Computed values

Within r2SCAN, C2 Hf1 Si1 (P3m1, no. 156) (remark: doubtful) is found to have a mean electronic relative permittivity of 11.26 and a long-wavelength refractive index (mean over directions) of 3.355.